Cu3Au3Ga2 [Fmmm] / PET-OMAD-S (machine-learned potential) / polycrystalline shear modulus in the Voigt-Reuss-Hill approximation: 24.57 GPa / modulus of elasticity (Hill average): 69.44 GPa / largest normal-mode wavenumber at the simulation cell's Brillouin-zone center: 196.6 cm⁻¹ / ν (Hill average): 0.413 / longitudinal acoustic velocity (polycrystalline average): 3.543 km/s / polycrystalline shear wave velocity: 1.363 km/s
V4C2SSe [No. 187] / MACE-MPA-0 (machine-learned potential) / polycrystalline shear modulus in the Voigt-Reuss-Hill approximation: 95.19 GPa / modulus of elasticity (Hill average): 236.2 GPa / C11: 260.6 GPa / C12: 66.46 GPa / C13: 107.0 GPa / C33: 293.2 GPa
Rh3Si [I4/mcm] / PET-OMAD-S (machine-learned potential) / polycrystalline shear modulus in the Voigt-Reuss-Hill approximation: 109.5 GPa / modulus of elasticity (Hill average): 287.4 GPa / C11: 408.1 GPa / C12: 151.2 GPa / C13: 193.0 GPa / C33: 411.9 GPa
BeMgGeTe4 [No. 82] / PET-MAD-S 1.6 (machine-learned potential) / polycrystalline shear modulus in the Voigt-Reuss-Hill approximation: 17.87 GPa / modulus of elasticity (Hill average): 45.18 GPa / C11: 45.12 GPa / C12: 21.24 GPa / C13: 26.79 GPa / C33: 49.14 GPa